We ran PBE on rhombohedral aluminium carbide and found that its lattice constant a is 3.360 Å and its lattice constant c is 25.16 Å. Experimentally, it has a = 3.339, c = 24.996 Å (D71).
We ran PBEsol on P<sub>S</sub> in orthorhombic copper silver sulfide (Pnma, #62) (25% P-doped) and found that its lattice constant a is 8.101 Å, its lattice constant b is 3.773 Å, its lattice constant c is 6.830 Å, its mean distance from the doped site to its 5 nearest neighbours is 2.322 Å and its change in volume per atom is 2.393 %.